Simulation summary

DFT (PBEsol) run on LuHOSe [P21/m, monoclinic], (0 1 0) surface, film 5.8 angstroms in thickness finished: ionization energy = 4.91 eV
HSE06 hybrid DFT run on La2PtN2 [I4/mmm, tetragonal], (0 0 1) surface, film 12.6 angstroms in thickness finished: ionization energy = 2.72 eV
DFT (PBEsol) run on Li6UO6 [R-3m, rhombohedral], F(O), 1/24 substitution finished: lattice constant a = 8.366 Å, lattice constant c = 7.372 Å, mean distance from the doped site to its 5 nearest neighbours = 2.072 Å, change in volume per atom = 0.671 %
r2SCAN meta-GGA run on Heusler MnCo2Si [Fm-3m], Au substituting for Si, 25% Au finished: density of states within about 0.4 eV of the Fermi level = 0.522 states/eV per atom, spin polarisation near the Fermi level = -9.14 %, net spin moment of the cell = 21.86 μB, largest spin moment on one atom = 3.420 μB